Computed values

r²SCAN predicts that ZnTeO3 (P21/c) has a calculated least direct gap with spin-orbit coupling of 2.90 eV.
r2SCAN+rVV10 predicts that La5CeP6 (C2/m) has a volume of 27.3 Å³/atom.